DFT-r2SCAN run on VW3 in Cmmm, +2.4% biaxial strain in the (010) plane, other dimensions held finished: min. optical phonon freq. at Γ (imag. as negative) = 87.73 1/cm
PET-OMAD-S (machine-learned potential) run on Sn3SeTe2 in P-3m1, on the lattice of Pb3SeTe2 finished: min. optical phonon freq. at Γ (imag. as negative) = -48.93 1/cm
Stillinger-Weber (force field) run on ordered WSe1.5S0.5, two-dimensional crystal finished: min. optical phonon freq. at Γ (imag. as negative) = 122.0 1/cm
MACE-MPA-0 (machine-learned potential) run on AgCuTa2O6 in R32 finished: min. optical phonon freq. at Γ (imag. as negative) = 51.58 1/cm
PET-MAD-S 1.6 (machine-learned potential) run on SbBPAs in R3m finished: min. optical phonon freq. at Γ (imag. as negative) = 62.70 1/cm
GFN1-xTB (tight binding) run on 4H-Ge, +2% equibiaxial strain in (0001), other strain components zero finished: min. optical phonon freq. at Γ (imag. as negative) = 42.41 1/cm
PET-OMAD-S+D3(BJ) (machine-learned potential) run on ordered CdS0.6Se0.4 in R3m, -1% biaxial strain parallel to (0001) finished: min. optical phonon freq. at Γ (imag. as negative) = 21.13 1/cm
MACE-MPA-0 (machine-learned potential) run on ordered In0.5Ga0.5Se, two-dimensional crystal, +2% in-plane biaxial strain finished: min. optical phonon freq. at Γ (imag. as negative) = 48.87 1/cm